Compound, System, Theory, Remark, Result
hydrogenated amorphous silicon-carbon alloy (a-SiC:H) with 42 at.% H (model composition Si40C44H60), "one HF molecule, diffusion bottleneck in a single cell, Si12C12 ring, centred 1.52 Å from the closest atom of the pristine glass, closest contact H···H at 1.15 Å", r²SCAN on r²SCAN+rVV10 geometries, not checked against measurements; the glass is a bond-switching model, "percolation barrier for permeation through the glass, measured from the free gas 0.87 eV; Ea for diffusion (highest transition state on the easiest route through the glass vs. the most stable site) 1.08 eV"
amorphous SiO2 of low density, "one Xe atom, at one cell's bottleneck, in a ring of 9 Si and 9 O atoms, centred 2.69 Å from the nearest atom of the undisturbed glass, closest contact Xe to O 3.06 Å", rev-vdW-DF2 on r²SCAN+rVV10 geometries, "not checked against measurements; the glass is a bond-switching model; the top is approximate, as no saddle converged", "percolation barrier for permeation through the glass, measured from the free gas 0.33 eV; Ea for diffusion (highest transition state on the easiest route through the glass vs. the most stable site) 0.66 eV"
borophosphosilicate glass (BPSG) with 3 B and 2 P atoms per 14 Si atoms (Si28B6P4O75 cell), "one CO molecule, at the bottleneck in one periodic cell, closest contact 2.43 Å between C of the gas and O of the glass, opening centred 1.85 Å from the nearest atom of the undisturbed structure", r²SCAN+rVV10, "not checked against measurements; the glass is a bond-switching model; what the saddle joins is unconfirmed; the top is approximate, as no saddle converged", "percolation barrier for permeation through the glass, measured from the free gas 1.26 eV; Ea for diffusion (highest transition state on the easiest route through the glass vs. the most stable site) 1.58 eV; ZPE correction to the permeation barrier 0.07 eV"
amorphous Si2N2O, one Ne atom, r²SCAN+rVV10, not checked against measurements; a learned potential made the glass, "activation energy for permeation, from the gas phase to the top of the easiest path through the glass (median of 5 cells) 1.74 eV; ZPE-corrected Ea for permeation (energy maximum on the lowest-barrier route through the amorphous solid, relative to the free gaseous permeant, median of 5 cells) 1.79 eV; migration barrier from the lowest-energy site to the highest saddle point on the most favorable path through the glass, median across 5 simulation cells 1.78 eV; migration energy Em including zero-point energy (highest point of the easiest path across the glass, relative to the most stable site, 5-cell median) 1.80 eV"